## gallium antimonide (GaSb), Co_Ga, net charge: -1, number of unpaired electrons: 3
DFT-PBEsol results
remark: the host's gap nearly or wholly closes in this functional
Co–Sb stretching force constant for the 4 nearest Sb neighbors: 5.8 eV/Å²

## ordered Hf0.5Zr0.5O2 (space group Pc, No. 7), Al_Hf, μ_tot(q = +1) = 2 μB, μ_tot(q = 0) = 1 μB
DFT-r2SCAN results
remark: the same atoms are lower as another defect; one charge would lose its carrier to a band
mass-weighted atomic displacement between the relaxed +1 and 0 charge states: 3.26 amu^½ Å
ΔR_max between charge states +1 and 0: 0.42 Å

## Ga vacancy (V_Ga) near the heterojunction of pseudomorphic Al0.5Ga0.5N with GaN(0001), 1.0 Å into the GaN from interface 1 (Ga-face (0001) GaN against Al0.5Ga0.5N), site bonded to 4 N
DFT-HSE06 results
remark: one site in one model; the defect moves or rebonds away from this site
integrated spin density in charge state +2: 1 μ_B
d_min(N–N) across the vacancy, q = +2: 1.42 Å
highest Hirshfeld atomic spin density, on N, q = +2: 0.43 μ_B

## 4H-SiC(11-20) with all other surface sites terminated by H, reaction SiH2Cl* + H* → SiH2* + HCl(g) (elimination from an adsorbed fragment; the group's Cl leaves with the other site's H) at two bonded surface atoms (Si-SiH2Cl and C-H), slab area 1.07 nm² per cell
transition-state theory on HSE06-D3(BJ)//r2SCAN+rVV10 with a CCSD(T) cluster correction results
remark: not checked against measurements; the reference surface relaxed to a lower form
log₁₀ k at 1100 °C (barrier crossing, k in s⁻¹): -0.4
log₁₀ k at 1350 °C (barrier crossing, k in s⁻¹): 1.7
log₁₀ k at 1600 °C (barrier crossing, k in s⁻¹): 3.3

## rhodium silicide (RhSi) (space group Pnma, No. 62), W_Rh, rich limits from the elemental reference phases or the onset of spontaneous vacancy formation, neglecting secondary compound phases
optB86b-vdW on r2SCAN geometries results
remark: not checked against measurements
solution energy of W under Rh-rich conditions, relative to bulk W: 2.36 eV
solution energy of W under Si-rich conditions, relative to bulk W: 0.79 eV

## HfO2 in the polar orthorhombic (Pca2₁) phase with anion-site N (3.12%) and compensating vacancies on 1.56% of the O sites, film normal (111), 0% biaxial strain, Hf32O61N2 supercell, collective polarization reversal through Pbcm (No. 57), oxygen crossing the cation planes
DFT-r2SCAN results
remark: the same calculation in r2SCAN+rVV10 missed its lab check; real films switch at far lower fields
intrinsic coercive field from max. dE/dP along the path, forward switching: 20.5 MV/cm
homogeneous-switching coercive field from the path's steepest slope, backward: 19.5 MV/cm

## amorphous InGaO_x (In/Ga = 1/5), Ga atom (bonded to 5 O at 1.82 to 2.17 Å), pristine, quenched model 7
r2SCAN with semicore states results
remark: such values missed their lab check; a learned potential made the glass
C_Q (e²qQ/h) of ⁷¹Ga: 13.2 MHz

## single F atom on free-standing nanoporous graphene (one hexagon of six C atoms removed, 6 pore-edge atoms substituted by N), at the transition state for permeation
r2SCAN+rVV10 results
distance from the midplane of the sheet: 2.18 Å
QTAIM charge of F: -0.40 e
magnetic moment in the PAW sphere of F: 0.50 μ_B
nearest-neighbour F(guest)–N(sheet) separation: 2.21 Å
nearest-neighbour F(guest)–C(sheet) separation: 2.37 Å
maximal single-atom displacement in the host sheet: 0.02 Å